Calculated properties

When Pt5Cu3 [No. 166] is calculated with r2SCAN meta-GGA, the elastic constant (C11) is 381 GPa, the elastic constant (C12) is 166 GPa, the elastic constant (C13) is 160 GPa, the elastic constant (C33) is 359 GPa, the elastic constant (C44) is 69.3 GPa and the elastic constant (C14) is 22.8 GPa.

When ScTiNi [No. 62] is calculated with r2SCAN meta-GGA, the elastic constant (C11) is 152 GPa, the elastic constant (C12) is 79.1 GPa, the elastic constant (C13) is 96.9 GPa, the elastic constant (C22) is 177 GPa, the elastic constant (C23) is 83.7 GPa and the elastic constant (C33) is 169 GPa.

When C10H5Cl2NO2 [No. 2] is calculated with r2SCAN+rVV10, the elastic constant (C11) is 20.4 GPa, the elastic constant (C12) is 9.2 GPa, the elastic constant (C13) is 9.9 GPa, the elastic constant (C22) is 25.3 GPa, the elastic constant (C23) is 11.0 GPa and the elastic constant (C33) is 29.6 GPa.

When Mn5CrO12 [No. 12] is calculated with r2SCAN+U+rVV10, the elastic constant (C44) is 12.4 GPa, the elastic constant (C55) is 12.4 GPa, the elastic constant (C66) is 124 GPa, the elastic constant (C15) is 3.6 GPa, the elastic constant (C25) is -3.5 GPa and the elastic constant (C35) is -0.1 GPa.

We ran r2SCAN+rVV10 on In2HfS3 [No. 11] and found that its elastic constant (C11) is 40.0 GPa, its elastic constant (C12) is 8.8 GPa, its elastic constant (C13) is 21.2 GPa, its elastic constant (C22) is 90.4 GPa, its elastic constant (C23) is 14.4 GPa and its elastic constant (C33) is 42.5 GPa.

When BiNiIn2O6 [No. 146] is calculated with r2SCAN+U, the elastic constant (C15) is 6.5 GPa.

When Y2CoGe4 [No. 38] is calculated with r2SCAN meta-GGA, the elastic constant (C44) is 54.7 GPa, the elastic constant (C55) is 59.3 GPa and the elastic constant (C66) is 56.5 GPa.

We ran r2SCAN meta-GGA on Ba2Ag2CuMgF14 [C2/c] and found that its elastic constant (C46) is 9.0 GPa.